Calculated properties

B2H6 adsorbed on α-cristobalite SiO2(101) with 2.4 OSiMe3 and 2.4 OH per nm², coverage 0.61 per nm², intact / ωB97M-V//r2SCAN+rVV10 (remark: not checked against measurements; one of several forms of this termination) / adsorption energy (negative if bound) -0.38 eV